First-principles data

Task: estimate the HSE06 under pressure (with r2SCAN+rVV10's cells and pressures) result for Tl₃KCl₄ (space group #221).
Answer: least direct HSE06 gap's slope with the logarithm of the volume 4.47 eV

Task: estimate the HSE06 under pressure (with r2SCAN+rVV10's cells and pressures) result for Ba₄NI₄Cl (space group #23).
Answer: least direct HSE06 gap's slope with the logarithm of the volume 3.66 eV

Task: estimate the HSE06 under pressure (with r2SCAN's cells and pressures) result for distorted perovskite strontium hafnium sulfide.
Answer: least direct HSE06 gap's slope with the logarithm of the volume 0.94 eV

Q: What does HSE06 under pressure (with r2SCAN's cells and pressures) give for AuLiCl₂ (space group #166)?
A: The least direct HSE06 gap's slope with the logarithm of the volume is 1.73 eV.

Task: estimate the HSE06 under pressure (with r2SCAN's cells and pressures) result for Ga₂SiSe₄ (space group #23).
Answer: least direct HSE06 gap's slope with the logarithm of the volume 2.79 eV

Q: What does HSE06 under pressure (with r2SCAN's cells and pressures) give for tetragonal thallium pertechnetate?
A: The least direct HSE06 gap's slope with the logarithm of the volume is 7.08 eV.

Task: estimate the HSE06 under pressure (with r2SCAN+rVV10's cells and pressures) result for Ba4NI4F (space group Pban).
Answer: least direct HSE06 gap's slope with the logarithm of the volume 3.81 eV

Q: What does HSE06 under pressure (with r2SCAN+rVV10's cells and pressures) give for Cs₅S₂Cl (space group #14)?
A: The least direct HSE06 gap's slope with the logarithm of the volume is -3.71 eV.

Q: What does HSE06 under pressure (with r2SCAN+rVV10's cells and pressures) give for orthorhombic distrontium silicide?
A: The least direct HSE06 gap's slope with the logarithm of the volume is 1.46 eV.

Q: What does HSE06 under pressure (with r2SCAN+rVV10's cells and pressures) give for Tl2SeCl6 (space group Fm-3m)?
A: The least direct HSE06 gap's slope with the logarithm of the volume is 2.06 eV.

Task: estimate the HSE06 under pressure (with r2SCAN's cells and pressures) result for Cs4CdSe3 (space group P-6).
Answer: least direct HSE06 gap's slope with the logarithm of the volume -1.91 eV

Task: estimate the HSE06 under pressure (with r2SCAN's cells and pressures) result for MgRbBr₃ (space group #127).
Answer: least direct HSE06 gap's slope with the logarithm of the volume -7.06 eV

Task: estimate the HSE06 under pressure (with r2SCAN+rVV10's cells and pressures) result for CaSr₃SiI₄ (space group #12).
Answer: least direct HSE06 gap's slope with the logarithm of the volume 3.59 eV

Q: What does HSE06 under pressure (with r2SCAN+rVV10's cells and pressures) give for RbAgCl2 (space group P4/nmm)?
A: The least direct HSE06 gap's slope with the logarithm of the volume is -1.92 eV.

Q: What does HSE06 under pressure (with r2SCAN+rVV10's cells and pressures) give for Rb₅S₂Cl (space group #19)?
A: The least direct HSE06 gap's slope with the logarithm of the volume is -2.70 eV.

Q: What does HSE06 under pressure (with r2SCAN's cells and pressures) give for SnSrS₃ (space group #62)?
A: The least direct HSE06 gap's slope with the logarithm of the volume is 1.36 eV.

Task: estimate the HSE06 under pressure (with r2SCAN+rVV10's cells and pressures) result for alpha-Hg3S2Cl2 (space group I213).
Answer: least direct HSE06 gap's slope with the logarithm of the volume -0.12 eV

Task: estimate the HSE06 under pressure (with r2SCAN+rVV10's cells and pressures) result for Ba₂OI₂ (space group #72).
Answer: least direct HSE06 gap's slope with the logarithm of the volume 3.01 eV

Task: estimate the HSE06 under pressure (with r2SCAN's cells and pressures) result for PtHgF₄ (space group #140).
Answer: least direct HSE06 gap's slope with the logarithm of the volume -5.30 eV

Q: What does HSE06 under pressure (with r2SCAN's cells and pressures) give for Pr4N2Se3 (space group C2/c) (remark: 4f levels left out)?
A: The least direct HSE06 gap's slope with the logarithm of the volume is 1.57 eV.

Q: What does HSE06 under pressure (with r2SCAN's cells and pressures) give for Ca₂NBr (calcium nitride bromide) (space group #166)?
A: The least direct HSE06 gap's slope with the logarithm of the volume is 1.66 eV.

Q: What does HSE06 under pressure (with r2SCAN's cells and pressures) give for PaInF₆ (space group #67)?
A: The least direct HSE06 gap's slope with the logarithm of the volume is 4.61 eV.

Q: What does HSE06 under pressure (with r2SCAN+rVV10's cells and pressures) give for cubic rubidium selenide?
A: The least direct HSE06 gap's slope with the logarithm of the volume is -3.37 eV.

Task: estimate the HSE06 under pressure (with r2SCAN+rVV10's cells and pressures) result for Y6OsI10 (space group P-1).
Answer: least direct HSE06 gap's slope with the logarithm of the volume 1.06 eV

Task: estimate the HSE06 under pressure (with r2SCAN's cells and pressures) result for Rb2SrS2 (space group Ibam).
Answer: least direct HSE06 gap's slope with the logarithm of the volume -3.15 eV